Calculated properties

O adsorbed on monolayer Sc on Hf(0001) by HSE06 (our DFT code, free layers: 2, k points: 12, layers: 4) -> adsorption energy ΔE_O at θ = 1/4 ML -6.32 eV
a Σ9(221) grain boundary in Mo with O for its roomy atom by r²SCAN -> excess free volume 0.915 Å, specific resistance AR 1.069 fΩ m²
H3Si-PH2 bond activation by insertion of SiHF by MP2 (Psi4) -> energy of reaction -195.95 kJ mol⁻¹
a Σ11(113) grain boundary in Co with P for its roomy atom by PET-OMATPES (a learned potential) -> mean segregation energy ΔE_seg per point defect -0.45 eV, interfacial energy of the grain boundary -0.12 J/m², excess free volume 0.969 Å
B hopping along Si³⁺-Si³⁺-O at a Si(001)/SiO2 interface, model B (entry 2: Si-Si 2.26 Å, Si-O-Si 125°) by HSE -> form. energy w.r.t. the atom in c-Si 4.13 eV, E_final − E_initial for the jump -2.57 eV, migration energy barrier 0.29 eV
oxygen on Co(0001), after 100 L of O2 at 250 K by r2SCAN (VASP, hop ceiling: 0.16) -> differential E_ads(O) at final coverage -1.60 eV, mean adsorption energy of oxygen -2.55 eV
O on Rh(111) exposed to 300 L O2 at 600 K by kinetic Monte Carlo on the mean of r2SCAN and BEEF-vdW (remark: a bulk oxide is more stable) -> surface coverage of O atoms 0.53 ML
Si diffusion at the SiO2/Si(001) interface via the CH2–Si⁴⁺–O path with CH2 replacing one O (model A, around 7, ∠Si–O–Si = 131° and 134°) by HSE -> form. energy w.r.t. the atom in c-Si 4.79 eV, E_final − E_initial for the jump -1.34 eV, migration energy barrier 0.88 eV
Ge diffusion step along O-Si⁴⁺-O (site 9, θ(Si-O-Si) = 118°, 126°) in an amorphous SiO2 network with a V_O defect by HSE -> form. energy w.r.t. the atom in c-Si 6.75 eV, E_final − E_initial for the jump -1.31 eV, migration energy barrier 0 eV
a Σ9(114) grain boundary in Cu with S for its roomy atom by r2SCAN (VASP, on a learned potential's structure, cutoff ev: 450, mesh ang: 45) -> mean segregation energy ΔE_seg per point defect -0.18 eV, interfacial energy of the grain boundary 0.63 J/m²
B for Si in plane 4 (site 1, with 4 Si as neighbours) at a contact of amorphous Ti0.50Si0.50 on Si, sample 26 by r²SCAN -> volume increase due to the dopant -11.7 Å³, E_res after dopant removal 0.0025 eV, abs(ΔV) remaining after removal of the dopant 0.18 Å³
Bi hopping along O-Si⁴⁺-O in amorphous SiO2, model C (around 60: Si-O-Si 131° and 129°) by HSE06 (VASP, on relaxed structures, arrangements: 3, test path: True) -> migration energy barrier 1.94 eV
Ir Σ11(113) GB + Si_Ir at the loose site by r2SCAN (our DFT code, on a learned potential's structure, mesh ang: 24) -> mean segregation energy ΔE_seg per point defect -0.28 eV
a (11-22) grain boundary in Ru with O in hole 2 by r²SCAN -> mean segregation energy ΔE_seg per point defect -0.19 eV, interfacial energy of the grain boundary 0.65 J/m², excess free volume 0.462 Å, specific resistance AR 0.795 fΩ m²
oxygen on a monolayer of Co on Cu(111) at -4% strain by the mean of r2SCAN and BEEF-vdW -> adsorption energy ΔE_O at θ = 1/4 ML -2.62 eV, adsorption-induced work-function shift ΔΦ at θ = 1/4 ML 0.29 eV, energy to exchange the top two layers with adsorbed oxygen 0.55 eV atom⁻¹
oxygen on a monolayer of Re on Os on Ru(0001) at +0.6% strain by BEEF-vdW (VASP, free layers: 2, k points: 12, layers: 4) -> adsorption energy ΔE_O at θ = 1/4 ML -3.29 eV, adsorption energy of oxygen on increasing the coverage from 1/4 to 1/2 ML -3.16 eV, differential adsorption energy of oxygen on going from 1/2 to 1 monolayer -2.85 eV
Si migration along O-Si⁴⁺-O at a rough Si(001)/SiO2 interface (around site 22, Si-O-Si angles 145° and 130°) by HSE -> form. energy w.r.t. the atom in c-Si 4.79 eV
substitutional In at Ge site 15, coordinated by 5 Ti, 2 Ge and 2 Si, on the film side of the a-Ti0.50(Si,Ge)0.50/Si0.5Ge0.5 interface (wide sample 4) by r2SCAN (VASP, unrelaxed, cutoff ev: 420, datasets: semicore, spin orbit: False) -> segregation energy with respect to a bulk site -0.17 eV, electron barrier height shift 0.004 eV
a Σ27(115) grain boundary in Cu with C in hole 1, in a 2-fold cell by r²SCAN -> mean segregation energy ΔE_seg per point defect -0.97 eV, excess free volume 0.292 Å
oxygen on Re(0001) at +1% strain by r2SCAN (our DFT code, free layers: 2, k points: 12, layers: 4) -> adsorption energy ΔE_O at θ = 1/4 ML -3.91 eV
oxygen adsorbed on Cu(111) strained by +2.7% by RPA (GPAW, free layers: 2, layers: 4) -> adsorption energy ΔE_O at θ = 1/4 ML -1.87 eV, adsorption energy of oxygen on increasing the coverage from 1/4 to 1/2 ML -0.33 eV
As hopping along Si⁴⁺-O-Si⁴⁺ in amorphous SiO2, model A (across 1: Si-O-Si 119°) by HSE -> migration energy barrier 0.52 eV
Al-on-Si defect in atomic layer 4 (site 3, next to 4 Si atoms) of the Si/amorphous Ti0.50Si0.50 junction, wide sample 3 by r2SCAN (our DFT code, unrelaxed, k points: 3) -> segregation energy with respect to a bulk site -0.83 eV, electron barrier height shift 0.283 eV
P substituting for Si in atomic layer 1 (site 1, coordinated by 2 Ti, 1 Ge and 3 Si) in sample 4 of an amorphous Ti0.50(Si,Ge)0.50 contact on Si0.5Ge0.5 by r2SCAN (our DFT code, unrelaxed, k points: 2) -> segregation energy with respect to a bulk site -0.64 eV, electron barrier height shift -0.092 eV
Sb for Ge in plane 4 (site 1, with 4 Ge as neighbours) at a contact of amorphous Ti0.50Ge0.50 on Ge, sample 1 by r²SCAN -> volume increase due to the dopant 9.00 Å³, E_res after dopant removal 7e-05 eV, abs(ΔV) remaining after removal of the dopant 0.40 Å³
O2 on Ru(0001) at +2% strain, with oxygen at 1/4 ML by the mean of r2SCAN and BEEF-vdW -> E_a for O2 dissociation 0.00 eV, energy of dissociative adsorption of O2 -4.35 eV, work function of the surface without the incoming O2 5.27 eV
B-for-Ge substitution at site 3 in plane 1 of the a-Ti0.50(Si,Ge)0.50-on-Si0.5Ge0.5 contact (coordination 3 Ti + 1 Ge + 1 Si, sample 13) by HSE06 + spin-orbit coupling -> segregation energy with respect to a bulk site 0.53 eV, electron barrier height shift 0.077 eV
oxygen on +0.8%-strained Mo_ML/Rh/Ir(111) by HSE06 (our DFT code, free layers: 3, k points: 12, layers: 7) -> adsorption energy ΔE_O at θ = 1/4 ML -4.41 eV, adsorption-induced work-function shift ΔΦ at θ = 1/4 ML -0.37 eV
H3Si-NH2 bond activation by insertion of AlCl by CCSD(T) (PySCF, basis: cc-pV(T+d)Z) -> energy of the insertion transition state relative to the free reactants 63.40 kJ mol⁻¹
Sb_Si at the a-Ti0.50(Si,Ge)0.50/Si0.5Ge0.5 contact (sample 11, plane 1, site 2, neighbours: 2 Ge, 2 Si) by a tunnelling model on HSE06 + spin-orbit coupling -> log₁₀ of the contact resistance-area product in Ω·cm² -9.19
Mo Σ13(134) grain boundary by LDA (CP2K, unrelaxed, basis: double-ζ polarised, mesh ang: 28, reach ang: 12, transmission mesh ang: 130) -> specific resistance AR 0.77 fΩ m²
H3Si-PH2 bond activation by insertion of Si(OH)(NH2) by CCSD(T) at the basis limit -> complex binding energy 7.36 kJ mol⁻¹, energy of the insertion transition state relative to the free reactants 85.57 kJ mol⁻¹, energy of reaction -118.50 kJ mol⁻¹